Calculated properties

[PBEsol] PbSnBa₂O₆ in #12, +2% strain along [100], no Poisson relaxation (remark: without LO-TO splitting): top optical phonon = 636 cm⁻¹
[PET-OMAD-S+D3(BJ) (machine-learned potential)] Mg3AlGaSe6 in R3m, +3% uniaxial strain along [1-100], other dimensions held (remark: without LO-TO splitting): top optical phonon = 355 cm⁻¹